Calculated properties

When tetragonal ZnAu3Ba2Ge4 in P-4m2, no. 115 is calculated with r²SCAN, the unscreened free-carrier plasma energy ħω_p is 4.49 eV, the smallest eigenvalue of the unscreened plasma frequency tensor is 2.82 eV, the lowest volume plasmon energy Ep is 12.06 eV, the localized surface plasmon resonance quality factor −ε1/ε2 at 633 nm is 0.17, the αs (opaque sample) is 42 % and the visible light transmission (VLT) through a 10 nm film is 34 %.
When monoclinic YLaBa2Se4 in P2/m, no. 10 is calculated with r²SCAN+rVV10, the unscreened free-carrier plasma energy ħω_p is 3.93 eV, the smallest eigenvalue of the unscreened plasma frequency tensor is 3.82 eV, the lowest volume plasmon energy Ep is 1.73 eV, the transparency bandwidth above the plasmon resonance is 0.00 eV, the αs (opaque sample) is 58 % and the visible light transmission (VLT) through a 10 nm film is 89 %.
When La3Rh4Zn7 in C2/m is calculated with r²SCAN, the unscreened free-carrier plasma energy ħω_p is 3.40 eV, the smallest eigenvalue of the unscreened plasma frequency tensor is 2.22 eV, the lowest volume plasmon energy Ep is 12.90 eV, the localized surface plasmon resonance quality factor −ε1/ε2 at 633 nm is 0.14, the αs (opaque sample) is 39 % and the visible light transmission (VLT) through a 10 nm film is 23 %.
When tetragonal GaZnNi2 in P4/mmm, no. 123 is calculated with r²SCAN, the unscreened free-carrier plasma energy ħω_p is 6.56 eV, the smallest eigenvalue of the unscreened plasma frequency tensor is 6.26 eV, the lowest volume plasmon energy Ep is 14.72 eV, the localized surface plasmon resonance quality factor −ε1/ε2 at 633 nm is 0.43, the αs (opaque sample) is 37 % and the visible light transmission (VLT) through a 10 nm film is 41 %.
When tetragonal PdHfAs2 in P4/nmm, no. 129 is calculated with r²SCAN, the unscreened free-carrier plasma energy ħω_p is 5.13 eV, the smallest eigenvalue of the unscreened plasma frequency tensor is 3.51 eV, the lowest volume plasmon energy Ep is 18.48 eV, the localized surface plasmon resonance quality factor −ε1/ε2 at 633 nm is 0.35, the αs (opaque sample) is 37 % and the visible light transmission (VLT) through a 10 nm film is 24 %.
When orthorhombic AlMgBa in Pnma, no. 62 is calculated with r²SCAN, the unscreened free-carrier plasma energy ħω_p is 2.88 eV, the smallest eigenvalue of the unscreened plasma frequency tensor is 2.63 eV, the lowest volume plasmon energy Ep is 10.07 eV, the localized surface plasmon resonance quality factor −ε1/ε2 at 633 nm is 0.15, the αs (opaque sample) is 44 % and the visible light transmission (VLT) through a 10 nm film is 26 %.
We ran r²SCAN on ζ-Sn3Cu10 in P63/m, no. 176 and found that its unscreened free-carrier plasma energy ħω_p is 6.10 eV, its smallest eigenvalue of the unscreened plasma frequency tensor is 5.69 eV, its localized surface plasmon resonance quality factor −ε1/ε2 at 633 nm is 0.78, its αs (opaque sample) is 31 %, its visible light transmission (VLT) through a 10 nm film is 25 % and its mean imaginary dielectric constant ε₂ due to interband transitions at wavelengths of 800 to 2500 nm is 28.
We ran r²SCAN on orthorhombic AuCuZr2 in Pmma, no. 51 and found that its unscreened free-carrier plasma energy ħω_p is 4.31 eV, its smallest eigenvalue of the unscreened plasma frequency tensor is 3.91 eV, its lowest volume plasmon energy Ep is 13.64 eV, its αs (opaque sample) is 45 %, its visible light transmission (VLT) through a 10 nm film is 16 % and its width of the photon-energy range with hyperbolic dispersion is 0.00 eV.